Simulation summary

- Cu₂Al₂S₃Te (C2): GGA-PBEsol bulk modulus 80 GPa